First-principles data

At the HSE06-D3(BJ)//r2SCAN+rVV10 level, the reaction H2O(g) → OH* + H* (dissociative adsorption) at the two atoms of the upper terrace's last dimer (bare Si and bare Si) on clean Si(001)-(2×1) with rebonded SB steps (in-plane supercell area 4.73 nm²) (remark: not checked against measurements; the steps were kept buckled, though a level form with spins is lower in some methods) shows a binding energy before reaction (negative if bound) of -0.93 eV and a ΔE<sub>rxn</sub> from the separated reactants to the product of -2.48 eV.
At the RPBE//r2SCAN+rVV10 level, the etch step (*O)3SiCl + HF(g) → (*O)2SiClF + *OH (HF breaking the Si-O back bond) on hydroxylated α-cristobalite SiO<sub>2</sub>(101) (4.9 OH/nm², single silanols) (A<sub>cell</sub> = 1.63 nm²) (remark: not checked against measurements) shows a binding energy of the reactant to the surface (negative if bound) of -0.34 eV, a reaction energy ΔE<sub>r</sub> (product relative to isolated reactants) of 1.27 eV and a net energy change from non-interacting reactants to product at the preferred site among those tested of -0.08 eV.
At the RPBE//r2SCAN+rVV10 level, the reaction GeH4(g) + H* → GeH3* + H2(g) (exchange with a surface group; the molecule's Ge atom gives one of its own H atoms to the leaving group, and takes the surface's) at a surface Si atom on unrelaxed (coherent) Si<sub>0.5</sub>Ge<sub>0.5</sub>(001)-(2×1) layer with the in-plane lattice of Si, −2.0% strain, H-terminated surface (in-plane supercell area 2.36 nm²) (remark: not checked against measurements; one random arrangement of the alloy) shows a binding energy before reaction (negative if bound) of 0.18 eV, a reaction energy after desorption of the gaseous product, relative to the separated reactants of -0.10 eV, a reaction energy ΔE, separated reactants → adsorbed products (before desorption) of 0.00 eV and an energy of desorption of the gaseous product of -0.10 eV.
According to ωB97M-V//r2SCAN+rVV10, the ligand transfer O* + COF2 → O-COF* + F*, which hands F to a top Hf atom (originally bonded to 5 O) on uncovered amorphous HfO<sub>2</sub> surface (1.19 nm² slab cell) (remark: not checked against measurements; one patch of a glass that a learned potential made) has an initial-state adsorption energy E<sub>ads</sub> (negative values indicate binding) of -2.25 eV, a ΔE from the separated reactants to the product of -3.31 eV and an energy change of reaction from isolated reactants to product, best site found of -3.45 eV.
At the rev-vdW-DF2//r2SCAN+rVV10 level, the ligand transfer F* + AlCl(CH3)2 → CH3* + AlFCl(CH3), which hands CH3 to a top Li atom (originally bonded to 5 F) on (100) surface of LiF (1.18 nm² slab cell) (remark: not checked against measurements) shows an initial-state adsorption energy E<sub>ads</sub> (negative values indicate binding) of -1.19 eV, a ΔE<sub>r</sub> from isolated reactants to desorbed products of 1.64 eV, a reaction energy before product desorption, relative to the separated reactants of 0.29 eV and a ΔE<sub>des</sub> of the gaseous product of 1.35 eV.
According to HSE06-D3(BJ)//r2SCAN+rVV10, the reaction N-SiH3* + NH2 → N-SiH2* + NH3 (hydrogen abstraction by a radical; following N-H* + SiH3(NiPr2) → N-SiH3* + HNiPr2; the grafted Si is bonded to one NH of the surface) on β-Si<sub>3</sub>N<sub>4</sub>(0001) terminated with 6.0 NH<sub>2</sub> and 6.0 NH groups per nm² (A<sub>cell</sub> = 1.50 nm²) (remark: not checked against measurements; no other adsorption site was searched) has an initial-state adsorption energy ΔE<sub>ads</sub> (negative if energetically favourable) of -0.13 eV.
At the RPBE//r2SCAN+rVV10 level, the etch step CHF3(g) → CHF2 (on 1 Ge) + F (on 1 Ge) (CHF3 breaking its C-F bond) on dimer-reconstructed clean (100) surface of germanium, p(2×2) with buckled dimers (1.28 nm² slab cell) (remark: not checked against measurements) shows an initial-state adsorption energy E<sub>ads</sub> (negative values indicate binding) of 0.18 eV and a ΔE from the separated reactants to the product of -0.74 eV.